Calculated properties

| Formula | Symmetry | Case | Theory | Share of the lattice thermal conductivity that is tunnelling between modes at 300 K by the Boltzmann equation in a learned potential [%] | Share of the heat-carrying phonons' scattering that is by four-phonon collisions at 300 K by the Boltzmann equation in a learned potential [%] | Free path beyond which half of the heat is carried at 300 K by the Boltzmann equation in a learned potential [nm] | Lattice thermal conductivity along a at 300 K by the Boltzmann equation in a learned potential [W/(m K)] | Lattice thermal conductivity along b at 300 K by the Boltzmann equation in a learned potential [W/(m K)] | Lattice thermal conductivity along c at 300 K by the Boltzmann equation in a learned potential [W/(m K)] |
|---|---|---|---|---|---|---|---|---|---|
| monoclinic Na₃AlAs₂ | P2₁/c, No. 14 | temperature: 300 | Boltzmann equation in PET-MAD, on a structure that the potential relaxed and DFT didn't | 23.42 | 9.5 | 12.3 | 1.13 | 1.28 | 1.09 |